Computed values

crystal  space group  measured  theory  remark  formation energy [eV per atom]
Al5PAsSb3  R3m  -  DFT-PBEsol  -  -0.22
HfAg2Cs2SeS3  P1, no. 1  -  DFT-HSE06  -  -1.18
Bi5Al2Ga3  C2, no. 5  -  DFT-r2SCAN  -  -0.01
TiTaN2  Pmc21, no. 26  -  DFT-r2SCAN  -  -1.19
Ta5WC6  C222, no. 21  -  BLYP  doubtful: it includes the strain energy of another functional's geometry  -0.24
WV3N4  Pmm2  -  DFT-HSE06  doubtful: it includes the strain energy of another functional's geometry  -1.07
Mn3Si  Pm-3n, no. 223  Mn3Si (Fm-3m): formation enthalpy -114 kJ/mol, or -0.295 eV/atom (298 K)  MS-PBEl  doubtful  -0.10
MoTa2N3  R32, no. 155  -  PET-MAD-S 1.6 (machine-learned potential)  -  -1.05
NiTaTi  Fmmm, no. 69  -  optPBE-vdW  doubtful: it includes the strain energy of another functional's geometry  -0.26
Ti5Sc  P-62m, no. 189  -  vdW-DF  -  0.02
MgHg2S3  P3m1  -  DFT-HSE06  -  -0.69
Sn2GeSi  Pmm2, no. 25  -  DFT-r2SCAN  -  0.12